{"compound": "Ag2HfCl6", "space_group": "R-3", "method": "DFT (LDA)", "B0 [GPa]": 34}
{"compound": "CuNiAl", "space_group": "P3m1", "method": "PET-OMat-S (machine-learned potential)", "B0 [GPa]": 132}
{"compound": "Sn3Ge7Si2", "space_group": "Cm", "method": "PET-OMat-S (machine-learned potential)", "B0 [GPa]": 52}
{"compound": "Hg2Zn3Se4Te", "space_group": "Imm2", "method": "Stillinger-Weber (force field)", "B0 [GPa]": 61}
{"compound": "MnCoNiAu6", "space_group": "Cm", "method": "SevenNet-0 (machine-learned potential)", "B0 [GPa]": 127}
{"compound": "Sc2Hf2CoIrCu2", "space_group": "P-4m2", "method": "PET-OMat-S (machine-learned potential)", "B0 [GPa]": 133}
{"compound": "K2ZrCu2S4", "space_group": "C2/m", "method": "PET-OMat-S (machine-learned potential)", "B0 [GPa]": 46}
{"compound": "Nb2Rh2In", "space_group": "I4/mmm", "method": "MACE-MPA-0 (machine-learned potential)", "B0 [GPa]": 119}